We ran HSEsol on GaVO4 in P2/c (remark: without LO-TO splitting) and found that its highest Γ-point phonon frequency is 1057 cm⁻¹. When monoclinic Cu1 Na2 O4 Ti1 in C2/c is calculated with r2SCAN+U (remark: without LO-TO splitting), the highest Γ-point phonon frequency is 682 cm⁻¹. When monoclinic La6 O16 in C2/m is calculated with r2SCAN+rVV10 (remark: without LO-TO splitting), the highest Γ-point phonon frequency is 1182 cm⁻¹. We ran r2SCAN+rVV10 on BeVF4 in Cmcm (remark: without LO-TO splitting) and found that its highest Γ-point phonon frequency is 961 cm⁻¹.